1. hexagonal Al3IrNb2 (space group P6_3/mmc): DFT-PBEsol cell volume per atom 15.3 Å³/atom
2. LiNbO3-type ZnGeO3 (space group R3c), phosphorus-for-oxygen substitution (PO), 1 in 24: DFT-PBEsol total spin moment per cell 1 Bohr magnetons, max. atomic spin moment ms 0.327 Bohr magnetons
3. tetragonal PtSr2NSb (space group P4/mmm): DFT-HSE06 density of states within about 0.4 eV of the Fermi energy 0.209 states/eV per atom
4. hexagonal IrBa3C3N3(0001) surface (space group P6_3/m), 11.4 Å film: DFT-HSE06 ionization potential 2.00 eV
5. orthorhombic Al3P2As (space group Cmc2_1), lead-for-aluminum substitution (PbAl) (site 2 of 3), 1 in 36: DFT-HSE06 substitutional energy 2.79 eV
6. monoclinic Ta2ZrHfSe8 (space group Cm), niobium-for-tantalum substitution (NbTa) (site 2 of 2), 1 in 4: r²SCAN+rVV10 density of states within about 0.4 eV of the Fermi energy 0.399 states/eV per atom
7. monoclinic Ga3Pd2Y2 (space group C2/m), neutral palladium-site vacancy (VPd), 28-atom cell: HSE12s density of states within about 0.4 eV of the Fermi energy 0.482 states/eV per atom
8. hexagonal Co12Zr2Si7 (space group P-6): DFT-r2SCAN calculated HOMO-LUMO gap 0.000 eV